Calculated properties

Q: What does r2SCAN+rVV10 give for S1 Se3 Sn1 Sr3 [R3m, #160]?
A: The compression modulus is 43 GPa.

Task: estimate the r2SCAN result for Zr11TiGe2N4Te2 [Pmm2].
Answer: magnetic moment 0.00 μ_B/atom

Task: estimate the r2SCAN result for K-β-alumina (KAl11O17).
Answer: magnetic moment 0.00 μ_B/atom

Task: estimate the HSE06, as a correction to r2SCAN+rVV10 result for a (110) slab of half-Heusler HfIrSb [F-43m, #216].
Answer: HSE06 ionization potential of the most stable surface 4.45 eV and E_vac − E_C (HSE06) 2.68 eV